First-principles data

With TM, we obtain for MoTiSSe<sub>3</sub> (Pm, #6) (remark: doubtful: it includes the strain energy of another functional's geometry) a formation energy of -0.87 eV per atom. Calculations on Ba<sub>2</sub>MnNbO<sub>6</sub> (Fm-3m, #225) (spins alternating (001) planes) with PBEsol yield a magnetization M of 0.00 μB per atom. With PET-MAD-S 1.6+D3(BJ) (machine-learned potential), we obtain for RbNaSc2S4 (P-6m2) a lowest ω<sub>opt</sub>(Γ) (< 0 if imaginary) of 56.23 cm⁻¹. With r2SCAN, we obtain for Ca<sub>2</sub>LuRuO<sub>6</sub> (P4/mmm, #123) (remark: doubtful) a spin polarisation near the Fermi level of 10.59 %. With M06-SX, we obtain for CuHg<sub>2</sub>GaSe<sub>3</sub>S (Cm, #8) (Cm order with 67% unlike pairs) a computed band gap of 0.81 eV. With PBEsol, we obtain for Sn<sub>3</sub>SeTe<sub>2</sub> (C2/c, #15) (-0.8% biaxial strain in the (001) plane) a volume per atom of 29.2 Å^3/atom. Calculations on TiCo<sub>6</sub>Ge<sub>6</sub> (P6/mmm, #191) (-0.75% uniaxial strain along [0001]) with OFR2 yield an electronic DOS in a window of about ±0.4 eV centered on the Fermi energy of 0.698 states/eV per atom. With mBEEF, we obtain for CoCuInSb (P2/m) (on the lattice of CoAuInSb) an electronic DOS in a window of about ±0.2 eV centered on the Fermi energy of 0.588 states/eV per atom.